CaIrGa (Imma, orthorhombic) was studied in r2SCAN, where its total DOS at the Fermi energy calculated with SOC equals 0.50 per eV per atom.